| Formula | Space group | Functional | Volume per atom [Å³/atom] |
|---|---|---|---|
| tetragonal FrSr2Nb3O10 | P4/mmm | r2SCAN | 15.1 |
| Fe13Ti7O30 | P1 | r2SCAN+U | 10.4 |